Relaxed structures from a DFT study of Cr on Al's site in AlAs (F-43m)

They can include metastable forms and reference structures, such as a clean host or a free molecule. Learned potentials proposed many of the starting structures, and made any amorphous part.

A periodic cell (Al127As128Cr, charge +1, net moment 2 μB), relaxed in DD-r2SCAN (12.1% exact exchange):
256
Lattice="-11.335 11.335 11.335 11.335 -11.335 11.335 11.335 11.335 -11.335" pbc="T T T"
Al 11.306 8.49 -8.49
Al 8.49 11.307 -8.49
As 7.081 7.082 -7.082
As 12.752 7.089 -7.089
As 9.916 9.917 -7.073
As 7.089 12.753 -7.089
Al 5.663 5.664 -5.664
Al 11.329 5.668 -5.668
Al 8.493 8.494 -5.657
Al 5.668 11.329 -5.668
As 12.751 4.254 -4.254
As 4.253 12.751 -4.254
As 7.081 4.249 -4.249
As 4.248 7.082 -4.249
As 9.917 7.083 -4.247
As 7.082 9.917 -4.248
Al 5.67 2.83 -2.83
Al 11.333 2.835 -2.835
Al 16.992 2.841 -2.841
Al 2.83 5.67 -2.83
Al 8.499 5.665 -2.831
Al 14.165 5.67 -2.835
Al 5.664 8.5 -2.831
Al 11.333 8.5 -2.83
Al 2.835 11.334 -2.835
Al 8.5 11.334 -2.83
Al 5.67 14.166 -2.835
Al 2.841 16.992 -2.841
As 1.409 1.41 -1.41
As 7.088 1.417 -1.417
As 12.75 1.418 -1.418
As 18.407 1.418 -1.418
As 4.245 4.246 -1.418
As 9.918 4.251 -1.417
As 15.582 4.252 -1.418
As 1.416 7.089 -1.417
As 7.08 7.081 -1.416
As 12.751 7.084 -1.416
As 4.25 9.919 -1.417
As 9.916 9.917 -1.415
As 1.417 12.75 -1.418
As 7.084 12.752 -1.416
As 4.252 15.582 -1.418
As 1.418 18.408 -1.418
Cr -0.001 0 0
Al 5.68 0 0
Al 11.334 0 0
Al 16.989 0 0
Al 2.844 2.845 0.028
Al 8.505 2.835 0.002
Al 14.164 2.835 -0.001
Al -0.001 5.68 0
Al 5.666 5.667 0.006
Al 11.334 5.667 0
Al 2.834 8.505 0.002
Al 8.499 8.499 0.001
Al -0.001 11.335 0
Al 5.667 11.335 0
Al 2.834 14.165 -0.001
Al -0.001 16.99 0
As 1.409 -1.41 1.41
As 7.088 -1.417 1.417
As 12.75 -1.418 1.418
As 18.407 -1.418 1.418
As -1.41 1.41 1.41
As 4.262 1.418 1.419
As 9.919 1.418 1.418
As 15.581 1.417 1.417
As 1.418 4.262 1.418
As 7.087 4.252 1.418
As 12.75 4.251 1.417
As -1.417 7.089 1.417
As 4.252 7.087 1.418
As 9.918 7.084 1.416
As 1.417 9.92 1.418
As 7.084 9.918 1.416
As -1.419 12.75 1.418
As 4.25 12.751 1.417
As 1.416 15.581 1.417
As -1.419 18.408 1.419
Al 5.67 -2.83 2.83
Al 11.333 -2.836 2.836
Al 16.992 -2.841 2.841
Al 2.844 0.028 2.845
Al 8.505 0.001 2.835
Al 14.164 -0.001 2.835
Al 0.027 2.845 2.845
Al 5.677 2.841 2.841
Al 11.335 2.836 2.836
Al 16.999 2.83 2.83
Al -2.831 5.67 2.83
Al 2.841 5.678 2.841
Al 8.504 5.67 2.836
Al 14.17 5.665 2.831
Al 0.001 8.505 2.835
Al 5.67 8.504 2.836
Al 11.336 8.5 2.83
Al -2.836 11.334 2.836
Al 2.835 11.336 2.836
Al 8.5 11.336 2.83
Al -0.002 14.165 2.835
Al 5.664 14.17 2.831
Al -2.842 16.992 2.841
Al 2.83 17 2.83
As 7.081 -4.249 4.249
As 4.245 -1.418 4.246
As -1.419 4.246 4.246
As 15.587 4.249 4.249
As -4.249 7.082 4.249
As 12.752 7.083 4.248
As 9.917 9.918 4.246
As 7.082 12.753 4.248
As 4.248 15.588 4.249
As 12.751 -4.254 4.254
As 9.918 -1.417 4.251
As 15.582 -1.418 4.252
As 1.418 1.418 4.262
As 7.087 1.418 4.252
As 12.75 1.417 4.251
As 4.252 4.253 4.253
As 9.918 4.254 4.254
As 1.417 7.087 4.252
As 7.086 7.086 4.253
As -1.417 9.919 4.251
As 4.253 9.918 4.254
As -4.255 12.751 4.254
As 1.416 12.751 4.251
As -1.418 15.582 4.252
Al 5.663 -5.664 5.664
Al 11.329 -5.668 5.668
Al 2.83 -2.83 5.67
Al 8.499 -2.831 5.665
Al 14.165 -2.835 5.671
Al -0.001 0 5.68
Al 5.666 0.006 5.667
Al 11.334 0 5.668
Al -2.831 2.83 5.67
Al 2.841 2.841 5.678
Al 8.504 2.835 5.671
Al 14.17 2.831 5.665
Al -5.665 5.664 5.664
Al 0.005 5.667 5.667
Al 5.67 5.671 5.671
Al 11.34 5.668 5.668
Al -2.831 8.499 5.665
Al 2.835 8.504 5.671
Al 8.504 8.505 5.665
Al -5.669 11.329 5.668
Al -0.001 11.335 5.668
Al 5.668 11.341 5.668
Al -2.836 14.166 5.671
Al 2.83 14.17 5.665
As 7.081 -7.082 7.082
As 12.752 -7.089 7.089
As 4.248 -4.249 7.082
As 9.917 -4.248 7.083
As 1.416 -1.417 7.089
As 7.08 -1.417 7.081
As 12.751 -1.416 7.084
As -1.418 1.417 7.089
As 4.252 1.418 7.088
As 9.918 1.416 7.084
As -4.249 4.249 7.082
As 12.752 4.248 7.083
As 1.417 4.252 7.087
As 7.086 4.253 7.086
As -7.083 7.082 7.082
As -1.417 7.081 7.081
As 4.252 7.086 7.086
As 9.916 7.089 7.089
As -4.248 9.917 7.083
As 1.415 9.918 7.084
As 7.089 9.917 7.089
As -7.09 12.753 7.089
As -1.417 12.752 7.084
As 4.247 12.753 7.083
Al 11.306 -8.49 8.49
Al 8.493 -5.657 8.494
Al 5.664 -2.831 8.5
Al 11.333 -2.83 8.5
Al 2.834 0.001 8.505
Al 8.499 0.001 8.5
Al 0.001 2.835 8.505
Al 5.67 2.835 8.504
Al 11.336 2.83 8.5
Al -2.831 5.664 8.5
Al 2.835 5.67 8.504
Al 8.504 5.665 8.505
Al -5.658 8.494 8.494
Al 0 8.499 8.5
Al 5.664 8.505 8.505
Al 11.362 8.49 8.49
Al -8.491 11.307 8.49
Al -2.83 11.333 8.5
Al 2.829 11.336 8.5
Al 8.49 11.363 8.49
As 9.916 -7.073 9.917
As 7.082 -4.248 9.917
As 4.25 -1.417 9.919
As 9.916 -1.415 9.917
As 1.417 1.418 9.92
As 7.084 1.416 9.918
As 9.917 4.246 9.918
As -1.417 4.251 9.919
As 4.253 4.254 9.919
As -4.248 7.083 9.917
As 1.415 7.084 9.918
As 7.089 7.089 9.917
As -7.073 9.917 9.917
As -1.416 9.917 9.917
As 4.246 9.918 9.918
As 9.925 9.925 9.925
Al 8.49 -8.49 11.307
Al 5.668 -5.668 11.329
Al 2.835 -2.836 11.334
Al 8.5 -2.83 11.334
Al -0.001 0 11.335
Al 5.667 0 11.335
Al -2.836 2.836 11.334
Al 2.835 2.835 11.336
Al 8.5 2.83 11.337
Al -5.669 5.668 11.329
Al -0.001 5.667 11.335
Al 5.668 5.668 11.341
Al -8.491 8.49 11.307
Al -2.83 8.5 11.334
Al 2.829 8.5 11.337
Al 8.49 8.49 11.363
As 7.089 -7.089 12.753
As 4.253 -4.254 12.752
As 1.417 -1.418 12.75
As 7.084 -1.416 12.752
As -1.419 1.418 12.75
As 4.25 1.417 12.751
As 7.082 4.247 12.753
As -4.255 4.254 12.752
As 1.416 4.251 12.751
As -7.09 7.089 12.753
As -1.417 7.084 12.752
As 4.247 7.083 12.753
Al 5.67 -2.836 14.166
Al 2.834 -0.001 14.165
Al -0.002 2.835 14.165
Al 5.664 2.831 14.171
Al -2.836 5.67 14.166
Al 2.83 5.664 14.171
As 4.252 -1.418 15.583
As 1.416 1.417 15.581
As 4.248 4.249 15.588
As -1.418 4.252 15.583
Al 2.841 -2.841 16.992
Al -0.001 0 16.99
Al -2.842 2.841 16.992
Al 2.83 2.83 17
As 1.418 -1.418 18.408
As -1.419 1.418 18.408

A periodic cell (Al127As128Cr, net moment 3 μB), relaxed in DD-r2SCAN (12.1% exact exchange):
256
Lattice="-11.335 11.335 11.335 11.335 -11.335 11.335 11.335 11.335 -11.335" pbc="T T T"
As 9.838 12.718 -9.838
Al 11.32 8.524 -8.506
Al 8.438 11.327 -8.438
As 7.082 7.085 -7.082
As 12.745 7.1 -7.092
As 9.904 9.919 -7.068
As 7.041 12.759 -7.042
Al 5.667 5.667 -5.667
Al 11.334 5.675 -5.672
Al 8.495 8.497 -5.656
Al 11.33 11.334 -5.661
Al 8.494 14.169 -5.658
Al 5.64 11.332 -5.64
As 7.091 4.253 -4.254
As 12.751 4.255 -4.255
As 4.249 7.083 -4.25
As 9.919 7.084 -4.246
As 7.077 9.917 -4.242
As 4.232 12.755 -4.232
As 9.915 12.753 -4.245
Al 11.335 2.836 -2.837
Al 17 2.832 -2.833
Al 2.834 5.664 -2.835
Al 8.503 5.667 -2.832
Al 14.167 5.669 -2.835
Al 5.663 8.498 -2.828
Al 11.335 8.502 -2.831
Al 2.822 11.332 -2.823
Al 8.497 11.335 -2.83
Al 5.663 14.17 -2.828
Al 2.834 17.006 -2.834
As 7.089 1.418 -1.419
As 18.413 1.416 -1.413
As 4.257 4.25 -1.422
As 9.919 4.249 -1.416
As 15.583 4.25 -1.418
As 1.414 7.075 -1.414
As 7.084 7.083 -1.415
As 12.752 7.084 -1.416
As 4.245 9.914 -1.412
As 9.917 9.919 -1.415
As 1.411 12.754 -1.411
As 7.08 12.752 -1.414
As 4.247 15.59 -1.414
As 1.419 18.426 -1.419
Al 11.334 0.002 0
Al 16.995 -0.001 0.004
Cr -0.001 0.119 0
Al 2.841 2.817 -0.019
Al 8.503 2.833 0.001
Al 14.166 2.833 -0.001
Al 19.828 2.817 0.02
Al -0.001 5.651 0
Al 5.669 5.665 0.001
Al 11.334 5.668 0
Al 17 5.665 -0.001
Al 2.831 8.494 0.002
Al 8.5 8.501 0.001
Al -0.001 11.332 0
Al 5.663 11.334 0.002
Al 2.831 14.172 0.002
Al -0.001 17.012 0
As 7.087 -1.416 1.418
As 12.75 -1.416 1.418
As 18.402 -1.416 1.431
As 4.255 1.415 1.413
As 9.918 1.417 1.42
As 15.58 1.418 1.42
As 1.409 4.22 1.41
As 12.75 4.249 1.417
As 7.086 4.25 1.419
As 18.412 4.25 1.422
As -1.415 7.075 1.415
As 4.246 7.075 1.419
As 9.917 7.084 1.417
As 15.584 7.083 1.415
As 1.417 9.915 1.418
As 7.08 9.915 1.417
As -1.412 12.754 1.412
As 4.248 12.753 1.418
As 9.914 12.752 1.416
As 1.415 15.593 1.416
As -1.42 18.426 1.419
As 1.389 21.277 1.389
Al 5.665 -2.83 2.832
Al 11.334 -2.834 2.835
Al 16.99 -2.838 2.84
Al 2.824 0.009 2.824
Al 8.502 -0.001 2.837
Al 14.165 0 2.837
Al -0.02 2.817 2.841
Al 5.669 2.832 2.834
Al 11.334 2.836 2.838
Al 16.992 2.834 2.841
Al 2.826 5.649 2.827
Al -2.835 5.664 2.835
Al 8.501 5.669 2.836
Al 14.166 5.667 2.832
Al 0.001 8.494 2.831
Al 5.664 8.497 2.834
Al 11.334 8.503 2.832
Al -2.824 11.332 2.823
Al 2.834 11.333 2.834
Al 8.497 11.334 2.832
Al 0.001 14.172 2.832
Al 5.664 14.172 2.833
Al -2.835 17.006 2.834
Al 2.83 17.014 2.83
As 7.081 -4.249 4.25
As 4.243 -1.413 4.243
As 1.418 7.075 4.247
As 12.75 7.084 4.246
As -1.413 9.914 4.246
As 9.917 9.919 4.248
As -4.233 12.755 4.233
As 1.417 12.753 4.248
As 7.082 12.753 4.249
As -1.415 15.59 4.248
As 4.247 15.592 4.247
As 12.75 -4.252 4.25
As 9.917 -1.42 4.255
As 15.576 -1.418 4.258
As 1.412 1.415 4.256
As 7.086 1.418 4.253
As 12.748 1.417 4.255
As -1.423 4.25 4.258
As 4.25 4.247 4.251
As 9.918 4.255 4.256
As 15.578 4.253 4.255
As -4.25 7.083 4.25
As 7.085 7.086 4.254
As 4.252 9.917 4.253
Al -5.641 11.332 5.641
Al 5.667 -5.668 5.668
Al 2.831 -2.83 5.666
Al 8.5 -2.838 5.671
Al 14.163 -2.837 5.671
Al 5.664 0.002 5.665
Al 11.333 -0.001 5.672
Al 2.833 2.832 5.67
Al 8.501 2.837 5.671
Al 14.163 2.835 5.672
Al -5.668 5.667 5.668
Al 0 5.665 5.67
Al 5.667 5.667 5.668
Al 11.335 5.675 5.673
Al -2.829 8.498 5.664
Al 2.833 8.497 5.665
Al 8.503 8.505 5.67
Al 0.001 11.334 5.664
Al 5.67 11.337 5.67
Al -2.829 14.17 5.663
Al 2.832 14.172 5.664
As -7.042 12.759 7.042
As 9.916 -4.26 7.089
As 4.249 -4.249 7.082
As 1.417 -1.416 7.088
As 7.082 -1.418 7.082
As 12.747 -1.421 7.09
As 4.252 1.418 7.086
As 9.917 1.418 7.087
As -4.255 4.253 7.091
As 1.418 4.25 7.087
As 7.087 4.257 7.088
As 12.748 4.255 7.088
As -7.083 7.085 7.082
As -1.416 7.083 7.085
As 4.253 7.086 7.086
As 9.923 7.1 7.093
As -4.243 9.917 7.078
As 1.416 9.915 7.081
As 7.091 9.922 7.092
As -1.415 12.752 7.081
As 4.248 12.753 7.082
As 7.083 15.582 7.084
Al -8.439 11.327 8.439
Al 8.507 -5.686 8.508
Al 5.67 -2.838 8.501
Al 11.332 -2.841 8.504
Al 2.836 -0.001 8.503
Al 8.5 -0.001 8.501
Al 0.001 2.833 8.504
Al 5.67 2.837 8.502
Al 11.332 2.837 8.504
Al -2.832 5.667 8.504
Al 2.835 5.669 8.502
Al 8.504 5.679 8.505
Al -5.657 8.497 8.496
Al 0 8.501 8.501
Al 5.669 8.505 8.504
Al 11.349 8.524 8.507
Al -2.831 11.335 8.498
Al 2.831 11.334 8.498
Al 8.51 11.344 8.511
Al -5.658 14.169 8.494
As -9.839 12.718 9.839
As 9.924 -7.115 9.925
As 7.088 -4.26 9.916
As 4.254 -1.419 9.918
As 9.917 -1.42 9.918
As 1.419 1.417 9.919
As 7.086 1.418 9.918
As -1.417 4.249 9.92
As 4.255 4.255 9.919
As 9.918 4.258 9.919
As -4.247 7.084 9.919
As 1.416 7.084 9.918
As 7.092 7.1 9.924
As -7.068 9.918 9.905
As -1.416 9.919 9.918
As 4.247 9.919 9.918
As 9.945 9.942 9.946
As 1.415 12.752 9.915
Al 2.834 -2.834 11.334
Al 8.503 -2.841 11.333
Al -0.001 0.002 11.335
Al 5.671 -0.001 11.334
Al -2.838 2.836 11.336
Al 2.837 2.836 11.335
Al 8.503 2.837 11.333
Al -5.673 5.675 11.335
Al -0.001 5.667 11.335
Al 5.672 5.675 11.336
Al -8.507 8.524 11.321
Al -2.832 8.502 11.336
Al 2.831 8.502 11.335
Al 8.505 8.524 11.35
Al -5.662 11.334 11.331
As 7.089 -1.421 12.748
As 4.254 1.417 12.749
As 7.087 4.255 12.749
As -7.093 7.099 12.746
As 1.417 -1.416 12.751
As 1.416 4.249 12.75
As -4.256 4.255 12.751
As -1.417 7.084 12.752
As 4.245 7.084 12.751
Al 5.671 -2.837 14.163
Al 2.837 0 14.165
Al -0.002 2.833 14.167
Al 5.671 2.835 14.163
Al -2.836 5.669 14.168
Al 2.831 5.667 14.167
As 4.257 -1.418 15.577
As 1.419 1.418 15.581
As -1.419 4.25 15.584
As 4.254 4.253 15.579
Al 2.839 -2.838 16.991
Al 0.004 -0.001 16.997
Al -2.834 2.832 17.001
Al 2.84 2.834 16.993
Al -0.002 5.665 17.001
As 1.43 -1.416 18.403
As -1.414 1.415 18.414
As 1.421 4.25 18.413
Al 0.019 2.817 19.829

A periodic cell (Al127As128Cr, charge -1, net moment 4 μB), relaxed in DD-r2SCAN (12.1% exact exchange):
256
Lattice="-11.335 11.335 11.335 11.335 -11.335 11.335 11.335 11.335 -11.335" pbc="T T T"
As 12.724 9.856 -9.856
Al 11.347 8.465 -8.465
Al 8.539 11.366 -8.504
As 7.09 7.085 -7.085
As 9.921 9.912 -7.077
As 7.087 12.751 -7.076
As 12.753 7.047 -7.046
Al 5.67 5.671 -5.671
Al 8.506 8.504 -5.666
Al 14.169 8.494 -5.663
Al 5.671 11.339 -5.666
Al 11.335 5.644 -5.644
As 4.253 7.09 -4.255
As 7.08 4.25 -4.249
As 12.755 4.233 -4.232
As 9.916 7.078 -4.244
As 7.085 9.918 -4.247
As 12.751 9.916 -4.248
As 4.25 12.75 -4.249
Al 5.653 2.835 -2.835
Al 11.334 2.823 -2.822
Al 17.031 2.821 -2.82
Al 8.497 5.665 -2.831
Al 14.176 5.658 -2.827
Al 5.668 8.503 -2.834
Al 11.337 8.497 -2.833
Al 8.503 11.336 -2.834
Al 5.666 14.169 -2.831
As 7.066 1.414 -1.414
As 12.758 1.411 -1.411
As 18.461 1.411 -1.411
As 9.913 4.244 -1.413
As 15.599 4.243 -1.415
As 4.247 4.259 -1.416
As 7.084 7.086 -1.415
As 12.753 7.078 -1.415
As 4.249 9.919 -1.416
As 9.92 9.917 -1.417
As 7.085 12.752 -1.416
As 4.249 15.583 -1.416
Cr -0.001 0 0
Al 5.632 0 0
Al 11.334 0 0
Al 17.036 0 0
Al 2.795 2.831 -0.031
Al 8.488 2.829 -0.001
Al 14.181 2.829 0.002
Al -0.001 5.666 0
Al 5.663 5.669 -0.004
Al 11.334 5.661 0
Al 2.831 8.501 -0.001
Al 8.502 8.5 0
Al 14.167 8.5 0.001
Al -0.001 11.335 0
Al 5.667 11.335 0
Al 2.831 14.169 0.001
Al -0.001 17.004 0
Al 5.663 17.001 0.004
Al 2.794 19.839 0.032
As 7.066 -1.414 1.414
As 12.758 -1.412 1.412
As 18.461 -1.411 1.412
As 4.208 1.411 1.412
As 9.911 1.411 1.412
As 15.603 1.414 1.414
As 7.07 4.243 1.416
As 12.756 4.244 1.414
As 1.413 4.258 1.423
As -1.417 7.087 1.42
As 4.249 7.087 1.417
As 9.915 7.078 1.416
As 1.414 9.918 1.419
As 7.085 9.918 1.416
As 12.749 9.917 1.417
As -1.415 12.752 1.419
As 4.249 12.751 1.417
As 1.416 15.583 1.42
As -1.414 18.412 1.423
As 4.247 18.411 1.417
As -1.391 1.479 1.479
Al 5.653 -2.835 2.836
Al 11.334 -2.823 2.823
Al 17.031 -2.821 2.821
Al 2.794 -0.031 2.831
Al 8.488 -0.001 2.829
Al 14.181 0.001 2.829
Al 5.638 2.821 2.821
Al 11.335 2.823 2.823
Al 17.015 2.836 2.836
Al -2.835 5.671 2.841
Al 2.828 5.669 2.831
Al 8.493 5.658 2.828
Al 14.171 5.665 2.832
Al -0.003 8.501 2.839
Al 5.666 8.501 2.832
Al 11.332 8.497 2.834
Al -2.833 11.336 2.835
Al 2.832 11.334 2.835
Al 8.503 11.334 2.834
Al 0.002 14.169 2.839
Al 5.668 14.167 2.834
Al -2.829 17.001 2.831
Al 2.834 16.999 2.841
Al -0.013 2.87 2.87
As 12.755 -4.233 4.233
As 9.913 -1.413 4.245
As 15.599 -1.416 4.244
As 7.07 1.416 4.244
As 12.756 1.414 4.245
As 9.914 4.233 4.233
As 7.081 7.08 4.245
As 12.753 7.078 4.245
As 4.25 9.92 4.249
As 9.918 9.915 4.248
As -4.251 12.75 4.249
As 7.085 12.752 4.248
As 7.08 -4.25 4.25
As 4.247 -1.416 4.259
As 1.413 1.423 4.258
As 15.589 4.25 4.25
As -1.419 4.288 4.288
As 4.244 4.25 4.25
As -4.254 7.09 4.255
As 1.418 7.09 4.257
As -1.42 9.919 4.257
As 1.418 12.75 4.257
As -1.419 15.58 4.257
As 4.253 15.58 4.255
Al 11.335 -5.644 5.645
Al 11.334 5.644 5.645
Al 5.67 -5.671 5.672
Al 8.497 -2.831 5.665
Al 14.176 -2.828 5.659
Al -0.001 0 5.666
Al 5.663 -0.004 5.669
Al 11.334 0 5.661
Al -2.835 2.841 5.672
Al 2.828 2.831 5.669
Al 8.493 2.828 5.659
Al 14.171 2.831 5.665
Al -5.671 5.671 5.672
Al -0.001 5.691 5.691
Al 5.664 5.664 5.664
Al -2.842 8.507 5.677
Al 2.836 8.504 5.67
Al 8.5 8.494 5.664
Al 14.163 8.504 5.666
Al -0.001 11.335 5.674
Al 5.671 11.331 5.667
Al -2.837 14.166 5.67
Al 2.841 14.163 5.677
As 12.753 -7.047 7.047
As 9.916 7.047 7.047
As 7.09 -7.085 7.085
As 4.253 -4.255 7.091
As 9.916 -4.245 7.079
As 7.084 -1.415 7.086
As 12.753 -1.416 7.078
As -1.417 1.419 7.087
As 4.249 1.417 7.088
As 9.915 1.415 7.078
As 7.081 4.245 7.08
As 12.753 4.245 7.079
As -4.254 4.255 7.091
As 1.418 4.257 7.091
As -1.421 7.102 7.103
As 4.254 7.085 7.086
As 15.579 7.085 7.085
As -4.265 9.919 7.092
As 1.421 9.921 7.091
As 7.087 9.919 7.076
As 12.748 9.912 7.077
As -1.422 12.748 7.091
As 4.264 12.751 7.092
Al 11.347 -8.465 8.465
Al 8.506 -5.666 8.504
Al 14.169 -5.664 8.494
Al 5.668 -2.834 8.504
Al 11.337 -2.834 8.497
Al 2.831 -0.001 8.501
Al 8.502 -0.001 8.501
Al 14.167 0.001 8.501
Al -0.003 2.838 8.502
Al 5.666 2.832 8.501
Al 11.332 2.834 8.497
Al -2.842 5.677 8.508
Al 2.836 5.67 8.504
Al 8.5 5.664 8.494
Al 14.163 5.666 8.504
Al -5.697 8.514 8.515
Al 0 8.512 8.513
Al 5.68 8.499 8.5
Al 11.322 8.465 8.465
Al -2.847 11.336 8.507
Al 2.846 11.334 8.507
Al 8.539 11.304 8.505
As 12.724 -9.856 9.856
As 9.921 -7.077 9.912
As 7.085 -4.248 9.919
As 12.751 -4.248 9.916
As 4.249 -1.417 9.919
As 9.92 -1.417 9.917
As 1.414 1.418 9.918
As 7.085 1.416 9.919
As 12.749 1.417 9.917
As 4.25 4.249 9.92
As 9.918 4.248 9.916
As -1.42 4.257 9.92
As -4.265 7.092 9.92
As 1.421 7.09 9.922
As 7.087 7.076 9.919
As 12.748 7.077 9.912
As -7.127 9.924 9.924
As -1.424 9.923 9.924
As 4.268 9.921 9.921
As 9.945 9.856 9.856
Al 5.671 -5.666 11.339
Al 8.503 -2.834 11.336
Al -0.001 0 11.335
Al 5.667 0 11.335
Al -2.833 2.835 11.336
Al 2.832 2.835 11.335
Al 8.503 2.834 11.334
Al -0.001 5.674 11.335
Al 5.671 5.666 11.331
Al -2.847 8.506 11.337
Al 2.846 8.506 11.334
Al 8.539 8.504 11.304
Al 8.539 -8.504 11.367
As -1.422 7.091 12.749
As 7.087 -7.076 12.751
As 4.25 -4.249 12.751
As 7.085 -1.416 12.752
As -1.415 1.418 12.752
As 4.249 1.417 12.751
As -4.251 4.249 12.751
As 7.085 4.248 12.752
As 1.418 4.257 12.751
As 4.264 7.092 12.751
Al 5.666 -2.832 14.169
Al 2.831 0.001 14.169
Al 0.002 2.838 14.169
Al 5.668 2.834 14.167
Al -2.838 5.67 14.167
Al 2.841 5.677 14.163
As 4.249 -1.417 15.583
As 1.416 1.419 15.583
As -1.419 4.257 15.58
As 4.253 4.255 15.58
Al -0.001 0 17.005
Al 5.663 0.004 17.001
Al -2.829 2.831 17.001
Al 2.834 2.841 16.999
As -1.414 1.423 18.412
As 4.247 1.416 18.411
Al 2.795 0.031 19.839
